The (0001) surface of Y2Th3Sn3 (P63/mcm) was studied in r2SCAN meta-GGA (remark: on (0001), C next to Y, H to Th and Y), where its r2SCAN final-state (FS) energy of CH4 split into neighbouring adsorbates equals -0.95 eV.

Within r2SCAN meta-GGA, the (011) surface plane of IrReSi2 (P21) (remark: on the first side of (011), nearest to Ir and Re) is found to have a r2SCAN final-state (FS) energy of CH4 split into neighbouring adsorbates of 0.25 eV.

Within r2SCAN meta-GGA, the (100) surface of ε-FeSi (P213) (remark: on the second side of (100), C next to Fe, H to Fe and Si) is found to have a r2SCAN final-state (FS) energy of CH4 split into neighbouring adsorbates of 0.65 eV.

Within r2SCAN meta-GGA, the (0001) surface plane of Al4C4Hf (P-3m1) (remark: on the second side of (0001), C next to Al, H to C) is found to have a r2SCAN final-state (FS) energy of CH4 split into neighbouring adsorbates of 0.64 eV.